DFT results

Compound	Symmetry	Theory	Calculated band gap [eV]
Y3LuCo4	Cm	r²SCAN-L	0.00